Calculated properties

compound, system, method, remark, result
"hydroxylated monoclinic HfO2(-111), with 2.3 terminal OH and 2.3 bridging OH per nm²", "reaction C4H9S* + H* → BuSH at a full inhibitor layer of butanethiol (bound by BuSH + OH* → C4H9S* + H2O; 3.8 per nm²), 1.31 nm² cell", transition-state theory on ωB97M-V//r2SCAN+rVV10, r2SCAN+rVV10 missed its lab check on layers' densities and losses; the loss may only thin the layer; the saddle may be that of another motion, "log10 of the net rate per site in s⁻¹ at 150 °C, ignoring competing reactions -4.6; log10 of the net rate per site in s⁻¹ at 250 °C, ignoring competing reactions -0.2; log10 of the net rate per site in s⁻¹ at 350 °C, ignoring competing reactions 2.8; log10 of the net rate per site in s⁻¹ at 450 °C, ignoring competing reactions 4.9"
clean TiN(100), "reaction CCTBA → Co2(CO)5(C6H10)* + CO* (CCTBA = dicobalt hexacarbonyl tert-butylacetylene) at a full inhibitor layer of butanethiol (bound by BuSH → C4H9S* + ½ H2; 5.6 per nm²), less one molecule per cell,, 1.78 nm² slab cell, gas phase at 10 Pa", transition-state theory on rev-vdW-DF2//r2SCAN+rVV10, "not checked against measurements; from a constrained structure, not a true saddle; its electronic state is in doubt; the final products' energy is unknown; the reference layer relaxed to a lower form; with estimated vibrations", "log10 of the net rate per site in s⁻¹ at 150 °C, ignoring competing reactions -59.5; log10 of the net rate per site in s⁻¹ at 250 °C, ignoring competing reactions -48.6; log10 of the net rate per site in s⁻¹ at 350 °C, ignoring competing reactions -41.1"
"methylated amorphous SiO₂ as a model for SiOCH, with 2.8 Si–CH₃ nm⁻² and 1.4 OH nm⁻²", "reaction O-H* + SiH(NMe2)3 → O-SiH(NMe2)2* + HNMe2 (SiH(NMe2)3 = tris(dimethylamino)silane) at a full inhibitor layer of (dimethylamino)trimethylsilane (bound by SiMe3(NMe2) + H* → SiC3H9* + C2H7N; 0.7 per nm²), 1.45 nm² slab cell, gas phase at 10 Pa", transition-state theory on rev-vdW-DF2//r2SCAN+rVV10, not checked against measurements; one patch of a glass that a learned potential made; the slab may have a lower form; with estimated vibrations, "log10 of the net rate per site in s⁻¹ at 150 °C, ignoring competing reactions -20.1; log10 of the net rate per site in s⁻¹ at 250 °C, ignoring competing reactions -16.9; log10 of the net rate per site in s⁻¹ at 350 °C, ignoring competing reactions -14.7"